Task: estimate the r2SCAN meta-GGA result for an O atom (bonded to 3 Ga; 3.97 Å from the defect) at an O vacancy with one H 3.5 Å away (charge -1; as H on metal; the missing O was bonded to 2 Ga and 1 Zn; the metals nearest to the vacant site are Ga at 1.3 Å, Ga at 1.8 Å, Zn at 2.1 Å, Ga at 3.2 Å and Ga at 3.5 Å) in amorphous Ga-Zn-O with Ga:Zn = 2:1 (remark: not checked against measurements; a learned potential made the glass; metals trap two of the electrons; without the cell's charged background, about 0.2 eV higher per unit of positive charge; with the core hole its sign may differ).
Answer: initial-state ΔBE(O 1s) vs. the O mean in the defect-free film 0.36 eV and initial-state O 1s core-level binding energy shift relative to the same atom in the defect-free structure -0.03 eV

Q: What does r2SCAN meta-GGA give for an O atom (bonded to 3 In and 1 Ga; to 2 In and 1 Ga without the defect; 1.89 Å from the defect) at an O vacancy holding one H (charge -1; as H on metal; the missing O was bonded to 2 In and 1 Ga; nearest metals In at 2.0 Å, Ga at 2.2 Å, In at 2.3 Å, In at 3.4 Å and Ga at 3.6 Å) in amorphous In-Ga-Zn-O (In:Ga:Zn = 3:1:1) (remark: not checked against measurements; a learned potential made the glass; metals trap two of the electrons, and in HSE06 such forms are almost never as stable as charge +1; without the cell's charged background, about 0.2 eV higher per unit of positive charge; with the core hole its sign may differ)?
A: The initial-state ΔBE(O 1s) vs. the O mean in the defect-free film is 0.07 eV and the initial-state O 1s core-level binding energy shift relative to the same atom in the defect-free structure is -0.01 eV.

Task: estimate the r2SCAN meta-GGA result for an O atom (bonded to 1 In and 3 Ga; 2.74 Å from the defect) at an O vacancy holding one H (charge -1; as H on metal; the missing O was bonded to 3 In and 1 Ga; nearest metals In at 1.9 Å, In at 2.0 Å, Ga at 2.1 Å, In at 2.7 Å and Ga at 3.7 Å) in amorphous In-Ga oxide (In:Ga = 3:1) (remark: not checked against measurements; a learned potential made the glass; it may ionize in a larger cell; metals trap two of the electrons, and in HSE06 such forms are almost never as stable as charge +1; without the cell's charged background, about 0.2 eV higher per unit of positive charge; with the core hole its sign may differ).
Answer: initial-state ΔBE(O 1s) vs. the O mean in the defect-free film 0.12 eV and initial-state O 1s core-level binding energy shift relative to the same atom in the defect-free structure 0.15 eV

Q: What does r2SCAN meta-GGA give for an O atom (bonded to 2 In and 2 Zn; 2.55 Å from the defect) at interstitial H (charge +1; as a hydroxyl; nearest metals Zn at 2.3 Å, Zn at 2.4 Å, Zn at 2.5 Å, Zn at 2.6 Å and In at 2.8 Å) in amorphous In-Ga-Zn-O (In:Ga:Zn = 1:3:6) (remark: not checked against measurements; a learned potential made the glass; includes a lasting rearrangement of the glass; without the cell's charged background, about 0.2 eV higher per unit of positive charge; with the core hole its sign may differ)?
A: The initial-state ΔBE(O 1s) vs. the O mean in the defect-free film is -0.32 eV and the initial-state O 1s core-level binding energy shift relative to the same atom in the defect-free structure is 0.21 eV.

Q: What does r2SCAN meta-GGA give for an O atom (bonded to 1 In and 2 Ga; to 2 In and 2 Ga without the defect; 2.82 Å from the defect) at an O vacancy (charge 0; the missing O was bonded to 2 Ga and 2 Zn; nearest metals Ga at 1.3 Å, Zn at 1.8 Å, Zn at 2.0 Å, Ga at 2.4 Å and Ga at 3.2 Å) in amorphous In-Ga-Zn-O (In:Ga:Zn = 1:2:1) (remark: not checked against measurements; a learned potential made the glass; includes a lasting rearrangement of the glass; with the core hole its sign may differ)?
A: The initial-state ΔBE(O 1s) vs. the O mean in the defect-free film is 0.25 eV and the initial-state O 1s core-level binding energy shift relative to the same atom in the defect-free structure is 0.17 eV.

Q: What does r2SCAN meta-GGA give for an O atom (bonded to 1 Ga and 2 Zn; 3.71 Å from the defect) at interstitial H (charge +1; as a hydroxyl; nearest metals Ga at 2.5 Å, In at 2.7 Å, Ga at 2.9 Å, In at 3.1 Å and Zn at 3.1 Å) in a-InGaZnO4 obtained at a quenching rate of 3 K ps⁻¹ (remark: not checked against measurements; a learned potential made the glass; without the cell's charged background, about 0.2 eV higher per unit of positive charge; with the core hole its sign may differ)?
A: The initial-state ΔBE(O 1s) vs. the O mean in the defect-free film is -0.39 eV and the initial-state O 1s core-level binding energy shift relative to the same atom in the defect-free structure is -0.11 eV.

Task: estimate the r2SCAN meta-GGA result for an O atom (bonded to 1 In and 2 Ga; 2.98 Å from the defect) at an O vacancy (charge +2; the missing O was bonded to 1 In, 1 Ga and 1 Zn; nearest metals Ga at 2.1 Å, Zn at 2.1 Å, In at 2.2 Å, Ga at 3.1 Å and Ga at 3.3 Å) in amorphous In-Ga-Zn oxide (In:Ga:Zn = 3:2:1) (remark: not checked against measurements; a learned potential made the glass; without the cell's charged background, about 0.2 eV higher per unit of positive charge; with the core hole its sign may differ).
Answer: initial-state ΔBE(O 1s) vs. the O mean in the defect-free film 0.41 eV and initial-state O 1s core-level binding energy shift relative to the same atom in the defect-free structure 0.11 eV

Q: What does r2SCAN meta-GGA give for an O atom (bonded to 2 Ga and 1 Zn; 3.59 Å from the defect) at interstitial H (charge +1; as a hydroxyl; nearest metals Ga at 2.3 Å, Ga at 2.5 Å, Zn at 2.6 Å, Ga at 2.6 Å and Zn at 3.1 Å) in amorphous Ga-Zn-O with Ga:Zn = 5:1 (remark: not checked against measurements; a learned potential made the glass; without the cell's charged background, about 0.2 eV higher per unit of positive charge; with the core hole its sign may differ)?
A: The initial-state ΔBE(O 1s) vs. the O mean in the defect-free film is -0.09 eV and the initial-state O 1s core-level binding energy shift relative to the same atom in the defect-free structure is 0.24 eV.